DFT results

Compound, Symmetry, Theory, Result
NaPdH3, Pm-3m, r2SCAN, ε_2^inter(3 eV) 2.1; ε_2^inter(5 eV) 1.2
Ba2CuAu6In, C2/m, r2SCAN, ε_2^inter(0.5 eV) 57; ε_2^inter(0.75 eV) 35; ε_2^inter(1 eV) 30; ε_2^inter(1.25 eV) 23; ε_2^inter(1.5 eV) 21; ε_2^inter(2 eV) 15
cubic YScNiRh, No. 216, r2SCAN, ε_2^inter(0.5 eV) 49; ε_2^inter(0.75 eV) 33; ε_2^inter(1 eV) 19; ε_2^inter(1.25 eV) 13; ε_2^inter(1.5 eV) 9.8; ε_2^inter(2 eV) 9.3
hexagonal LiRhCu6, No. 187, r2SCAN, ε_2^inter(0.5 eV) 84; ε_2^inter(0.75 eV) 43; ε_2^inter(1 eV) 36; ε_2^inter(1.25 eV) 34; ε_2^inter(1.5 eV) 28; ε_2^inter(2 eV) 23
rhombohedral IrPt2Au, No. 166, r2SCAN, ε_2^inter(0.5 eV) 167; ε_2^inter(0.75 eV) 119; ε_2^inter(1 eV) 75; ε_2^inter(1.25 eV) 41; ε_2^inter(1.5 eV) 32; ε_2^inter(2 eV) 24
tetragonal Zr4RhCu, No. 97, r2SCAN, ε_2^inter(3 eV) 15; ε_2^inter(5 eV) 9.1
monoclinic PtSiBi, No. 12, r2SCAN, ε_2^inter(3 eV) 16; ε_2^inter(5 eV) 7.8
orthorhombic CaLaPdAu, No. 38, r2SCAN, ε_2^inter(0.5 eV) 52; ε_2^inter(0.75 eV) 44; ε_2^inter(1 eV) 32; ε_2^inter(1.25 eV) 17; ε_2^inter(1.5 eV) 11; ε_2^inter(2 eV) 11
hexagonal ScMoB4, No. 191, r2SCAN, ε_2^inter(0.5 eV) 32; ε_2^inter(0.75 eV) 30; ε_2^inter(1 eV) 23; ε_2^inter(1.25 eV) 20; ε_2^inter(1.5 eV) 21; ε_2^inter(2 eV) 21
hexagonal TiRhGa, No. 189, r2SCAN, ε_2^inter(0.5 eV) 24; ε_2^inter(0.75 eV) 36; ε_2^inter(1 eV) 33; ε_2^inter(1.25 eV) 29; ε_2^inter(1.5 eV) 28; ε_2^inter(2 eV) 30
tetragonal CaLa2Rh4Ga3, No. 115, r2SCAN, ε_2^inter(0.5 eV) 62; ε_2^inter(0.75 eV) 36; ε_2^inter(1 eV) 28; ε_2^inter(1.25 eV) 26; ε_2^inter(1.5 eV) 21; ε_2^inter(2 eV) 21
orthorhombic lanthanum tritelluride, No. 63, r²SCAN+rVV10, ε_2^inter(3 eV) 5.8; ε_2^inter(5 eV) 8.7
SrCuP, P63/mmc, r2SCAN, ε_2^inter(0.5 eV) 0.01; ε_2^inter(0.75 eV) 0.01; ε_2^inter(1 eV) 0.05; ε_2^inter(1.25 eV) 0.05; ε_2^inter(1.5 eV) 0.14; ε_2^inter(2 eV) 8.0
monoclinic FeNi3, No. 12, r2SCAN, ε_2^inter(0.5 eV) 46; ε_2^inter(0.75 eV) 25; ε_2^inter(1 eV) 25; ε_2^inter(1.25 eV) 29; ε_2^inter(1.5 eV) 28; ε_2^inter(2 eV) 26
Ta3Nb2B6, Cmmm, r2SCAN, ε_2^inter(0.5 eV) 68; ε_2^inter(0.75 eV) 47; ε_2^inter(1 eV) 33; ε_2^inter(1.25 eV) 28; ε_2^inter(1.5 eV) 25; ε_2^inter(2 eV) 19
monoclinic Sr2NiAs2, No. 12, r2SCAN, ε_2^inter(3 eV) 5.9; ε_2^inter(5 eV) 6.7
Sc3IrAu2, P4/mmm, r2SCAN, ε_2^inter(3 eV) 6.7; ε_2^inter(5 eV) 9.9
tetragonal Ni2RhZnC, No. 123, r2SCAN, ε_2^inter(3 eV) 7.5; ε_2^inter(5 eV) 7.6
tetragonal V2RhPtH, No. 123, r2SCAN, ε_2^inter(0.5 eV) 35; ε_2^inter(0.75 eV) 29; ε_2^inter(1 eV) 29; ε_2^inter(1.25 eV) 31; ε_2^inter(1.5 eV) 39; ε_2^inter(2 eV) 41
monoclinic Ba3RhIn, No. 12, r2SCAN, ε_2^inter(0.5 eV) 35; ε_2^inter(0.75 eV) 28; ε_2^inter(1 eV) 24; ε_2^inter(1.25 eV) 18; ε_2^inter(1.5 eV) 18; ε_2^inter(2 eV) 13
tetragonal LaGa2Ge2, No. 139, r2SCAN, ε_2^inter(3 eV) 19; ε_2^inter(5 eV) 6.6
orthorhombic SrPt, No. 63, r2SCAN, ε_2^inter(3 eV) 12; ε_2^inter(5 eV) 5.8
trigonal HfTi3Bi2As2, No. 156, r2SCAN, ε_2^inter(0.5 eV) 58; ε_2^inter(0.75 eV) 43; ε_2^inter(1 eV) 33; ε_2^inter(1.25 eV) 23; ε_2^inter(1.5 eV) 19; ε_2^inter(2 eV) 17
RuAl3, Cmcm, r2SCAN, ε_2^inter(3 eV) 14; ε_2^inter(5 eV) 14
tetragonal Y2Ni4ZnAs3, No. 115, r2SCAN, ε_2^inter(3 eV) 9.7; ε_2^inter(5 eV) 9.0
hexagonal Sc4AuSiC2, No. 187, r2SCAN, ε_2^inter(3 eV) 9.8; ε_2^inter(5 eV) 6.2
monoclinic Ti3Pt4Zn2, No. 12, r2SCAN, ε_2^inter(0.5 eV) 62; ε_2^inter(0.75 eV) 46; ε_2^inter(1 eV) 39; ε_2^inter(1.25 eV) 33; ε_2^inter(1.5 eV) 27; ε_2^inter(2 eV) 19
TiNiGa, P-62m, r2SCAN, ε_2^inter(0.5 eV) 14; ε_2^inter(0.75 eV) 27; ε_2^inter(1 eV) 32; ε_2^inter(1.25 eV) 30; ε_2^inter(1.5 eV) 36; ε_2^inter(2 eV) 29
orthorhombic V3CrIr4, No. 65, r2SCAN, ε_2^inter(0.5 eV) 64; ε_2^inter(0.75 eV) 57; ε_2^inter(1 eV) 46; ε_2^inter(1.25 eV) 45; ε_2^inter(1.5 eV) 39; ε_2^inter(2 eV) 36
tetragonal Ba2Rh4BiSb3, No. 115, r2SCAN, ε_2^inter(0.5 eV) 49; ε_2^inter(0.75 eV) 42; ε_2^inter(1 eV) 27; ε_2^inter(1.25 eV) 27; ε_2^inter(1.5 eV) 13; ε_2^inter(2 eV) 11
tetragonal Ti5Tc4Cu, No. 123, r2SCAN, ε_2^inter(0.5 eV) 76; ε_2^inter(0.75 eV) 50; ε_2^inter(1 eV) 27; ε_2^inter(1.25 eV) 19; ε_2^inter(1.5 eV) 21; ε_2^inter(2 eV) 26
PtAu2In2Bi2, C2/m, r²SCAN+rVV10, ε_2^inter(0.5 eV) 60; ε_2^inter(0.75 eV) 66; ε_2^inter(1 eV) 48; ε_2^inter(1.25 eV) 41; ε_2^inter(1.5 eV) 40; ε_2^inter(2 eV) 28